hybrid DFT (HSE06) run on an O vacancy near the interface of amorphous Hf0.5Zr0.5O2 on amorphous SiO2, 1.2 Å into the amorphous Hf0.5Zr0.5O2 from interface 1 (remark: one site in one model; shallow levels aren't counted; a nearby site is lower; a lower state of another sort isn't counted; a lower structure may be missing) finished: stable charge state at the a-Hf0.5Zr0.5O2 VBM = 2 e, stable charge state at the CBM of amorphous Hf0.5Zr0.5O2 = 0.00 e